According to HSE06 hybrid DFT, Sb on Pb's site in galena (PbS) [Fm-3m] has a distance between Sb and its nearest neighbor S in the +1 charge state of 2.51 Å and an off-center displacement of Sb (charge state +1) of 0.27 Å.